amorphous SiO$_{2}$ surface with OH at an areal density of 4.1 nm⁻², N atom (in C8H25N4Sn; bonded to 2 C and Sn; accepting an H bond from O) of reacted Sn(NMe2)4 (turned into C8H25N4Sn (with H from the slab, on O)), adsorbate coverage of 0.69 per nm²
functional: PBEsol ΔSCF on r²SCAN+rVV10 geometries
remark: its lab check passed, but had no case like this; one small patch, and a learned potential made the glass; the surface is metastable, as it has a lower form; other products may be lower
N 1s XPS peak position on a binding-energy scale zeroed at the adsorbate-free surface's vacuum level and calibrated with one measured line: 404.48 eV

reaction cod* → cyclo[CH2CH2CHCHCH2CHCHCH]* + H* on Si-terminated PtSi(011) (axes b < a < c), cod: 1,5-cyclooctadiene
functional: optB88-vdW//rev-vdW-DF2
remark: the same calculation in rev-vdW-DF2 missed its lab check
transition-state energy relative to the adsorbed reactant: 1.22 eV
energy of the activated complex relative to the reactant in the gas phase: -0.76 eV

aqueous equilibrium C2H10N2²⁺ ⇌ C2H9N2⁺ + H⁺, ligand, in any protonation state: ethylenediamine
functional: r²SCAN-D4/SMD//B3LYP-D4 with no outer waters and a literature proton hydration energy
remark: the same calculation in ωB97M-V/SMD missed its lab check; the method's mean absolute error on like measurements is 3.4 log units
pKa (25 °C): 4.7

hydrogen-occupied oxygen vacancy (one H) in a-In-Ga-Zn-O, metal atomic ratio In:Ga:Zn = 2:1:2
functional: HSE06
remark: a learned potential made the glass; not checked against measurements
σ over sites of the H insertion energy per atom, from H$_{2}$ gas into the vacancy, empty charge state 0, filled charge state +1, E$_{F}$ = CBM: 0.25 eV
σ over sites of the H insertion energy per atom, from H$_{2}$ gas into the vacancy, empty charge state +2, filled charge state +1, E$_{F}$ = CBM: 0.54 eV

reaction 2 Ru(C6H6)(chd)(g) + 3 SiH3N(CH3)2(g) → Ru2Si3(s) + 2 C6H6(g) + 3 CH3NCH2(g) + 6 C2H2(g) + 8 H2(g), chd: 1,3-cyclohexadiene
functional: r²SCAN+rVV10//rev-vdW-DF2
remark: this method missed its lab check, putting depositions too far uphill
electronic energy of reaction: 14.38 eV
reaction free energy at 200 °C with each gas at 1 bar: 3.21 eV
reaction free energy at 300 °C with each gas at 1 bar: 1.24 eV
reaction free energy at 400 °C with each gas at 1 bar: -0.76 eV

gas-phase reaction WOF4(NCMe) → WOF4 + MeCN, NCMe: acetonitrile
functional: a collision-limit estimate on ωB97M-V//PBE0-D3(BJ)
remark: not checked against measurements
maximum possible log10 k∞ at 200 °C, k∞ in s⁻¹: 8.2
maximum possible log10 k∞ at 300 °C, k∞ in s⁻¹: 9.6
maximum possible log10 k∞ at 400 °C, k∞ in s⁻¹: 10.6

amorphous InGaZnO$_{4}$ (a-InGaZnO$_{4}$), O atom (bonded to 2 In and 2 Zn; 3.56 Å from the defect) at an O vacancy holding two H (charge +2; as one H on metal and a hydroxyl; the missing O was bonded to 3 In and 1 Zn; nearest metals Zn at 1.7 Å, In at 2.2 Å, In at 2.3 Å, In at 2.5 Å and Zn at 3.0 Å)
functional: LAK on r²SCAN geometries
remark: such values missed their lab check; a learned potential made the glass
¹⁷O quadrupolar coupling constant C_Q: -2.29 MHz

monoclinic Li$_{4}$Ba$_{3}$Sn$_{8}$ in C2/m, #12, r²SCAN geometry, b < c < a setting
functional: r²SCAN + Boltzmann transport with a constant relaxation time
remark: this method missed its lab check on Hall coefficients for a constant mean free path; a component's sign depends on the scattering that is assumed; so anisotropic that a polycrystal's value can lie far from the mean
orientation-averaged normal Hall coefficient at 295 K (low field, negative for n-type conduction): -12.6 ×10⁻¹⁰ m³/C